Simulation summary

crystal  case  functional  remark  result
polar o-HfO$_{2}$ with 3.12% of the cations replaced by Pb and 1.56% of the O sites left vacant as compensation  stress-free, one quasi-random Hf31PbO63 cell, lowest unconstrained path found for polarization reversal in 32 formula units  r2SCAN  not checked against measurements  ferroelectric switching barrier 61.8 meV per formula unit
polar o-Hf$_{0.5}$Zr$_{0.5}$O$_{2}$ with 6.25% of the cations replaced by Pb and 3.12% of the O sites left vacant as compensation  stress-free, one quasi-random Hf15Zr15Pb2O62 cell, uniform polarization reversal with the polar and spacer layers swapping roles  LDA  not checked against measurements  ferroelectric switching barrier 66.1 meV per formula unit; E$_{reversed}$ − E$_{initial}$ (dopants fixed in place) 58.8 meV per formula unit; ½ΔP on switching, c-axis component 47.5 μC/cm2
polar o-Hf$_{0.5}$Zr$_{0.5}$O$_{2}$ with 6.25% of the cations replaced by Al and 1.56% of the O sites left vacant as compensation  (001) film at 0% biaxial strain, one quasi-random Hf15Zr15Al2O63 cell, uniform polarization reversal with the polar and spacer layers swapping roles  HSE06 on r2SCAN+rVV10 geometries  not checked against measurements  ferroelectric switching barrier 28.6 meV per formula unit
polar orthorhombic (Pca21) Hf0.5Zr0.5O2 with Al on 6.25% of the cation sites, compensating vacancies on 1.56% of the O sites and uncompensated vacancies on 3.12% of the O sites  stress-free, one quasi-random Hf15Zr15Al2O61 cell, uniform polarization reversal with oxygen crossing the cation planes, through Pbcm  PBEsol  not checked against measurements  ferroelectric switching barrier 138.6 meV per formula unit; E$_{reversed}$ − E$_{initial}$ (dopants fixed in place) 34.1 meV per formula unit; ½ΔP on switching, c-axis component 69.6 μC/cm2
B-substituted wurtzite Ga$_{0.75}$Sc$_{0.25}$N (4.17% cation-site substitution)  stress-free, one quasi-random Ga34Sc12B2N48 cell, uniform polarization reversal through the layered hexagonal structure  r2SCAN+rVV10  not checked against measurements  ferroelectric switching barrier 252.6 meV per formula unit; E$_{reversed}$ − E$_{initial}$ (dopants fixed in place) -0.3 meV per formula unit
polar orthorhombic (Pca21) ZrO2 with Sc on 6.25% of the cation sites and compensating vacancies on 1.56% of the O sites  (111) film at +2% biaxial strain, one quasi-random Zr30Sc2O63 cell, uniform polarization reversal with the polar and spacer layers swapping roles  r2SCAN+rVV10  not checked against measurements  ferroelectric switching barrier 18.0 meV per formula unit; E$_{reversed}$ − E$_{initial}$ (dopants fixed in place) 5.5 meV per formula unit; ½ΔP on switching, c-axis component 42.6 μC/cm2; OOP spontaneous polarization 24.2 μC/cm2
orthorhombic Pca2_1 ZrO$_{2}$ with Gd and Ti on 12.5% and 6.25% of the cation sites and compensating V_O on 3.12% of the O sites  stress-free, one quasi-random Zr26Gd4Ti2O62 cell, uniform polarization reversal with oxygen crossing the cation planes, through Pbcm  PBEsol  not checked against measurements; the polar phase is strongly distorted  ferroelectric switching barrier 129.3 meV per formula unit; E$_{reversed}$ − E$_{initial}$ (dopants fixed in place) 40.2 meV per formula unit; ½ΔP on switching, c-axis component 69.7 μC/cm2
HfO$_{2}$:Si (Pca2₁, Si on 6.25% of cation sites)  stress-free, one quasi-random Hf30Si2O64 cell, uniform polarization reversal with oxygen crossing the cation planes, through Pbcm  HSE06 on r2SCAN+rVV10 geometries  not checked against measurements  ferroelectric switching barrier 215.5 meV per formula unit
wurtzite Al0.75Sc0.25N with Ga on 8.33% of the cation sites  (0001) film at -2% biaxial strain, one quasi-random Al32Sc12Ga4N48 cell, lowest unconstrained path found for polarization reversal in 48 formula units  LDA  not checked against measurements  ferroelectric switching barrier 89.6 meV per formula unit
B-substituted wurtzite GaN (8.33% cation-site substitution)  (0001) film at -3% biaxial strain, one quasi-random Ga44B4N48 cell, lowest unconstrained path found for polarization reversal in 48 formula units  PBEsol  not checked against measurements  ferroelectric switching barrier 124.2 meV per formula unit
B-substituted wurtzite AlN (4.17% cation-site substitution)  (0001) film at 0% biaxial strain, one quasi-random Al46B2N48 cell, lowest unconstrained path found for polarization reversal in 48 formula units  PBEsol  not checked against measurements  ferroelectric switching barrier 85.3 meV per formula unit
polar orthorhombic (Pca21) ZrO2 with Sc on 18.8% of the cation sites and compensating vacancies on 4.69% of the O sites  stress-free, one quasi-random Zr26Sc6O61 cell, uniform polarization reversal through the tetragonal structure  HSE06 on r2SCAN+rVV10 geometries  not checked against measurements; a more distorted form of the stress-free polar phase is lower  ferroelectric switching barrier 18.5 meV per formula unit
wurtzite-type ZnO containing Sc at 4.17% of cation sites and charge-balancing cation vacancies at 2.08% of cation sites  stress-free, one quasi-random Zn45Sc2O48 cell, uniform polarization reversal through the layered hexagonal structure  HSE06 on r2SCAN+rVV10 geometries  not checked against measurements  ferroelectric switching barrier 98.6 meV per formula unit
wurtzite GaN doped with 25% Sc on the cation sites, with the dopants aligned in continuous columns along the c axis  stress-free, Ga36Sc12N48 cell, lowest unconstrained path found for polarization reversal in 48 formula units  PBEsol  not checked against measurements  ferroelectric switching barrier 91.5 meV per formula unit
orthorhombic Pca2_1 ZrO$_{2}$ with Y and Ga on 3.12% and 3.12% of the cation sites and compensating V_O on 1.56% of the O sites  stress-free, one quasi-random Zr30YGaO63 cell, uniform polarization reversal with the polar and spacer layers swapping roles  HSE06 on r2SCAN+rVV10 geometries  not checked against measurements  ferroelectric switching barrier 27.4 meV per formula unit
polar orthorhombic (Pca21) HfO2 with Sn on 25% of the cation sites  stress-free, one quasi-random Hf24Sn8O64 cell, uniform polarization reversal with the polar and spacer layers swapping roles  r2SCAN+rVV10  not checked against measurements; the path passes a structure below both polar states  ferroelectric switching barrier 12.0 meV per formula unit
orthorhombic Pca2_1 Hf$_{0.5}$Zr$_{0.5}$O$_{2}$ with Gd and Ga on 3.12% and 3.12% of the cation sites and compensating V_O on 1.56% of the O sites  stress-free, one quasi-random Hf15Zr15GdGaO63 cell, uniform polarization reversal through the tetragonal structure  HSE06 on r2SCAN+rVV10 geometries  not checked against measurements  ferroelectric switching barrier 36.3 meV per formula unit
polar o-phase of HfO$_{2}$ (Pca2_1) with Sn substituting 3.12% of the cations and 1.56% of the O sites left vacant without charge compensation  stress-free, one quasi-random Hf31SnO63 cell, uniform polarization reversal with the polar and spacer layers swapping roles  LDA  not checked against measurements; another path to the same state is lower  ferroelectric switching barrier 131.1 meV per formula unit
ZnO (wurtzite)  (0001) film at 0% biaxial strain, uniform polarization reversal through the layered hexagonal structure  PBEsol  not checked against measurements  ferroelectric switching barrier 247.0 meV per formula unit
(Zn, Hf)-codoped w-AlN with Zn on 12.5% and Hf on 12.5% of cation sites  stress-free, one quasi-random Al36Zn6Hf6N48 cell, uniform polarization reversal through the layered hexagonal structure  HSE06 on r2SCAN+rVV10 geometries  not checked against measurements  ferroelectric switching barrier 163.5 meV per formula unit
polar o-HfO$_{2}$ with 6.25% of the cations replaced by Al and 1.56% of the O sites left vacant as compensation  (111) film at +1% biaxial strain, one quasi-random Hf30Al2O63 cell, uniform polarization reversal through the tetragonal structure  r2SCAN  not checked against measurements; the tetragonal structure is distorted  ferroelectric switching barrier 55.4 meV per formula unit; E$_{reversed}$ − E$_{initial}$ (dopants fixed in place) 38.5 meV per formula unit; ½ΔP on switching, c-axis component 39.2 μC/cm2
polar o-phase of Hf$_{0.5}$Zr$_{0.5}$O$_{2}$ (Pca2_1) with Si substituting 3.12% of the cations and 1.56% of the O sites left vacant without charge compensation  stress-free, one quasi-random Zr16Hf15SiO63 cell, lowest unconstrained path found for polarization reversal in 32 formula units  r2SCAN+rVV10  not checked against measurements; the saddle is unconfirmed; a path that begins at a vacancy wasn't tried  ferroelectric switching barrier 55.6 meV per formula unit
polar orthorhombic (Pca21) ZrO2 with Y on 3.12% of the cation sites and Nb on 3.12% of the cation sites  stress-free, one quasi-random Zr30YNbO64 cell, uniform polarization reversal with oxygen crossing the cation planes, through Pbcm  PBEsol  not checked against measurements  ferroelectric switching barrier 133.1 meV per formula unit; E$_{reversed}$ − E$_{initial}$ (dopants fixed in place) 0.2 meV per formula unit; ½ΔP on switching, c-axis component 66.4 μC/cm2
(Mg, Sn)-codoped w-AlN with Mg on 12.5% and Sn on 12.5% of cation sites  stress-free, one quasi-random Al36Mg6Sn6N48 cell, uniform polarization reversal through the layered hexagonal structure  HSE06 on r2SCAN+rVV10 geometries  not checked against measurements  ferroelectric switching barrier 216.0 meV per formula unit